First-principles data

When a Ga atom (bonded to 4 O; 2.92 Å from the defect) at interstitial H (charge -1; as H on metal; nearest metals Ga at 1.5 Å, Zn at 2.3 Å, Ga at 2.5 Å, Ga at 2.9 Å and Zn at 3.0 Å) in amorphous-phase InGaZnO4 is calculated with r²SCAN (remark: not checked against measurements; a learned potential made the glass; the structure isn't a minimum in HSE06; usually not the lowest form at this charge; without the cell's charged background, about 0.2 eV higher per unit of positive charge; with the core hole its sign may differ), the initial-state Ga 1s binding-energy shift (relative to its element's mean in the defect-free film) is -0.05 eV and the initial-state Ga 1s binding-energy shift (relative to the same atom without the defect) is 0.09 eV. We ran r²SCAN on a Ga atom (bonded to 4 O; 3.48 Å from the defect) at interstitial H (charge -1; as H on metal; nearest metals Ga at 1.6 Å, In at 2.7 Å, Zn at 2.8 Å, In at 3.1 Å and Ga at 3.5 Å) in amorphous phase of In-Ga-Zn-O with 2:2:1 cation stoichiometry (remark: not checked against measurements; a learned potential made the glass; usually not the lowest form at this charge; includes a lasting rearrangement of the glass; without the cell's charged background, about 0.2 eV higher per unit of positive charge; with the core hole its sign may differ) and found that its initial-state Ga 1s binding-energy shift (relative to its element's mean in the defect-free film) is -0.19 eV and its initial-state Ga 1s binding-energy shift (relative to the same atom without the defect) is -0.07 eV. We ran r²SCAN on a Ga atom (bonded to 4 O; 2.51 Å from the defect) at interstitial H (charge +1; as a hydroxyl; nearest metals Zn at 2.5 Å, Ga at 2.5 Å, In at 2.6 Å, In at 2.8 Å and In at 2.9 Å) in amorphous phase of In-Ga-Zn-O with 3:1:2 cation stoichiometry (remark: not checked against measurements; a learned potential made the glass; without the cell's charged background, about 0.2 eV higher per unit of positive charge; with the core hole its sign may differ) and found that its initial-state Ga 1s binding-energy shift (relative to its element's mean in the defect-free film) is 0.11 eV and its initial-state Ga 1s binding-energy shift (relative to the same atom without the defect) is 0.08 eV. We ran r²SCAN on a Ga atom (bonded to 4 O; 3.84 Å from the defect) at an O vacancy (charge +2; the missing O was bonded to 3 Ga; nearest metals Ga at 2.1 Å, Ga at 2.4 Å, Ga at 3.0 Å, Ga at 3.2 Å and Ga at 3.5 Å) in amorphous-phase Ga2O3 (remark: not checked against measurements; a learned potential made the glass; the structure isn't a minimum in HSE06; includes a lasting rearrangement of the glass; without the cell's charged background, about 0.2 eV higher per unit of positive charge; with the core hole its sign may differ) and found that its initial-state Ga 1s binding-energy shift (relative to its element's mean in the defect-free film) is 0.20 eV and its initial-state Ga 1s binding-energy shift (relative to the same atom without the defect) is 0.30 eV.